Within HSE06-D3(BJ)//r2SCAN+rVV10, the etch step (*N)3SiF + H2O(g) → (*N)2SiF(OH) + *NH (H2O breaking the Si-N back bond) on amorphous Si3N4 surface with 4.3 F/nm² and 4.3 NH/nm² (cleavage of the 1.80 Å bond of the Si initially coordinated by F at 1.58 Å and N at 1.73, 1.77 and 1.80 Å, cell area 1.16 nm²) (remark: r2SCAN+rVV10 missed its lab check on barriers; a higher saddle may lie on the way; its edge-sharing tetrahedra may be unusually reactive; one patch of a glass that a learned potential made; one site of one small amorphous model; the surface is metastable, as it has a lower form) is found to have an E(TS) − E(adsorbed reactants) of 0.95 eV, a transition-state energy relative to the separated reactants of 0.33 eV and a reverse barrier height of 1.92 eV.
the gas-phase dissociative electron attachment e⁻ + W(tBu)Cl5 → WCl5 + tBu⁻ was studied in B2GP-PLYP-D3(BJ)//ωB97X-D3(BJ) (remark: not checked against measurements), where its thermochemical onset at 0 K equals 1.02 eV.
CH2NH on the (321) surface of molybdenum was studied in detailed balance with unit sticking on RPBE//rev-vdW-DF2 (remark: the same calculation in rev-vdW-DF2 missed its lab check on binding energies), where its log10 of the rate constant for desorption in s⁻¹ at 200 °C equals -1.9, its log10 of the rate constant for desorption in s⁻¹ at 300 °C equals 1.5 and its log10 of the rate constant for desorption in s⁻¹ at 400 °C equals 3.8.
SiN(CH3)2 on Si-terminated CoSi2(111) was studied in rev-vdW-DF2, where its shortest bond between an Si atom of the adsorbate and an Si atom of the surface equals 2.45 angstrom, its shortest Si–Co bond length between adsorbate and surface equals 2.47 angstrom, its adsorbate C–N bond length equals 1.46 angstrom and its adsorbate N–Si bond length equals 1.73 angstrom.
Within DFT-r2SCAN, P solute atom at an Re lattice site near the I2 SF on (0001) of Re (P63/mmc, #194) (remark: this method missed its lab check; the reference site may not be converged) is found to have a Δγ per 1% of sites (dilute random solution estimate) of 36.7 mJ/m².
The cobalt interstitial (Co_i) in As1 Ge1 Se1 (Pnna, #52) was studied in r2SCAN+rVV10 with HSE06 band edges (remark: a lower state may be missing; a charge may not be stable; such peaks were too low in GaN), where its emission peak energy for radiative hole capture in charge state 0 equals 0.64 eV.
A Ga atom (bonded to 5 O; 3.96 Å from the defect) at an O vacancy holding one H (charge +1; as H on metal; the missing O was bonded to 2 Ga and 1 Zn; nearest metals Ga at 1.9 Å, Ga at 2.0 Å, Ga at 3.2 Å, Ga at 3.3 Å and Zn at 3.5 Å) in amorphous Ga-Zn oxide (Ga:Zn = 5:1) was studied in HSE06 on r2SCAN geometries (remark: such values missed their lab check; a learned potential made the glass), where its ⁷¹Ga C_Q equals -11.0 MHz.
Within RPBE + dilute-defect thermodynamics, a molybdenum monovacancy (V_Mo) in Al5 Mo1 (R-3c, #167) (remark: the same calculation in r2SCAN missed its lab check on diffusion in compounds) is found to have an effective defect formation energy E_f,eff from the local Arrhenius slope of concentration at 300 °C, stoichiometric compound of 1.00 eV, an Arrhenius formation energy at 300 °C in Al-rich material (0.2 at.% excess Al) of 0.35 eV and an Arrhenius formation energy at 300 °C in Mo-rich material (0.2 at.% excess Mo) of 2.84 eV.
Within DFT-HSE06, interstitial H in 4H-SiC (P63mc) (remark: a lower state may be missing) is found to have a most positive stable charge state of 1 e and a lowest stable net charge of -1 e.
Within ωB97M-V//r2SCAN+rVV10, aniline adsorbed on bare anatase TiO2(101) (intact molecule, surface coverage 0.86 nm^-2) is found to have an electronic adsorption energy ΔE_ads, exothermic negative of -1.55 eV.
An In atom (neighbours O at 2.06, 2.19, 2.27 and 2.30 Å; nearest metal In at 3.19 Å; 2.27 Å from the defect) with the most spin in its sphere at an O vacancy (charge +1; the missing O was bonded to 1 In, 1 Ga and 1 Zn; nearest metals In at 2.3 Å, Zn at 2.3 Å, Ga at 2.6 Å, Zn at 3.2 Å and Zn at 3.4 Å) in amorphous InGaZnO4 of low density (5.53 g/cm³) was studied in LAK on r2SCAN geometries (remark: a learned potential made the glass; it may ionize in a larger cell), where its atomic s spin population ρs in the PAW sphere equals 0.178 electrons, its l = 1 projected spin population in the atom's PAW augmentation sphere equals 0.086 electrons and its net spin of d character in the atom's projector augmented-wave sphere equals -0.009 electrons.
Within RPBE, a 5-atom Co cluster on TiN(111) capped by 1 ML O occupying the N sites of the following layer (non-reacted adsorption configuration) (remark: the same calculation in r2SCAN+rVV10 missed its lab check; an idealized termination) is found to have an energy of the heaped or upright form less the flat-lying form of -0.37 eV.
Within r2SCAN on r2SCAN+rVV10 geometries, a C atom (bonded to H and 2 C; one of 4 alike) of intact adsorbed MgCp2 on bare Si(100), with buckled dimers (p(2×2)) (coverage 0.85 per nm²) (remark: partly dissociated, with a bond stretched by over 18%) is found to have an initial-state Bader charge of C (no core hole) of -0.07 e.
Within RPBE//rev-vdW-DF2, the reaction Hhfac* → hfac* + H* on Rh(111) (Hhfac: hexafluoroacetylacetone (enol), hfac: hexafluoroacetylacetonate) (remark: not checked against measurements) is found to have a ΔrE for separately adsorbed species of -0.01 eV.
Within ωB97X-D3(BJ), the bimolecular gas-phase insertion step SiF2 + AlH(CH3)2 → AlH(SiF2CH3)(CH3) is found to have a Hirshfeld charge of the aluminum atom in the product of 0.47 e and a Hirshfeld charge of the silicon atom in the product of 0.34 e.
Within B2GP-PLYP-D3(BJ)//ωB97X-D3(BJ), the gas-phase ion-pair formation e⁻ + HfF4(CO) → HfF3(CO)⁺ + F⁻ + e⁻ (remark: not checked against measurements) is found to have a thermochemical onset at 0 K of 10.42 eV.
Hf0.5Zr0.5O2 in the polar orthorhombic Pca2_1 structure with Al replacing 6.25% and Si replacing 3.12% of the cations, charge-balanced by vacancies on 1.56% of the O sites (at zero stress, one Zr15Hf14Al2SiO63 SQS realization, spatially uniform switching, roles of polar and spacer layers exchanged) was studied in HSE06 on r2SCAN+rVV10 geometries (remark: not checked against measurements; the polar phase is strongly distorted), where its ΔEsw (switching barrier) equals 25.5 meV per formula unit.
Within harmonic transition-state theory on rev-vdW-DF2, the Ru(CH3)Cl3* + H* -> RuCl3* + CH4* step on the Al-terminated RuAl(100) slab (remark: this method missed its lab check on barriers) is found to have a common logarithm of the rate constant of the forward reaction in s⁻¹ per site, at 200 °C and unit coverages of 5.5, a common logarithm of the rate constant of the forward reaction in s⁻¹ per site, at 300 °C and unit coverages of 6.9 and a common logarithm of the rate constant of the forward reaction in s⁻¹ per site, at 400 °C and unit coverages of 7.9.
the gas-phase dissociation BMe(OEt) → B(OEt) + CH3 was studied in PBE0-D3(BJ)//ωB97X-D3(BJ) (remark: not checked against measurements), where its BDE(0 K) equals 2.61 eV.
An isolated [001] nanowire with a diameter of 0.96 nm, made of Al2 Cu1 (I4/mcm, #140) (longitudinal transport at 300 K, one 24-atom Al16Cu8 unit per period) was studied in DFT-r2SCAN (remark: not checked against measurements; partly reconstructed from the ideal cut; very sensitive to the Fermi level), where its Sharvin conductance at a Fermi-level offset of -0.2 eV equals 4.24 G₀, its Sharvin conductance at a Fermi-level offset of -0.1 eV equals 5.64 G₀, its Sharvin conductance at a Fermi-level offset of +0.1 eV equals 2.55 G₀ and its Sharvin conductance at a Fermi-level offset of +0.2 eV equals 2.69 G₀.
Zr5NiSb3 (P63/mcm) (r2SCAN structure) was studied in DFT-PBEsol, where its product of bulk resistivity and electron mean free path for current along a, with constant mean free path equals 37.2 ×10⁻¹⁶ Ω m², its resistivity–mean free path product for transport along c, constant-λ approximation equals 8.42 ×10⁻¹⁶ Ω m² and its product of bulk resistivity and electron mean free path ρ0λ (constant λ, conductivity averaged over directions) equals 17.4 ×10⁻¹⁶ Ω m².
Within r2SCAN+rVV10, layered hexagonal phase of GaN with a lutetium cation fraction of 25%, constrained to stay flat (zero external stress, random alloy modelled by one Ga36Lu12N48 SQS) is found to have a mean net Bader charge of Ga of 1.66 e, a mean net Bader charge of Lu of 1.96 e and a mean net Bader charge of N of -1.74 e.
gaseous SMe (name: methanethiyl radical) was studied in CCSD(T)//ωB97X-D3(BJ), where its adiabatic ionization energy equals 9.22 eV and its AEA equals 1.81 eV.
Al(C2H5)2(acac) adsorbed on the Al/Co-terminated (110) surface of CoAl (acac: acetylacetonate) was studied in r2SCAN+rVV10//rev-vdW-DF2 (remark: the same calculation in rev-vdW-DF2 missed its lab check; the program warned about an electronic state; the slab's lower magnetic state isn't used), where its adsorbate binding energy (negative = attractive) equals -2.20 eV and its formation energy taking Al(s), CH4(g), H2O(g) and H2(g) as the reference states equals 4.95 eV.